Q: What does r2SCAN meta-GGA give for LuNi7O12(321) surface [Im-3, cubic]?
A: The E_surf is 1.55 J/m^2.

Task: estimate the HSE06 hybrid DFT result for Sr2BiI [R-3m, rhombohedral].
Answer: calculated Eg^dir 1.58 eV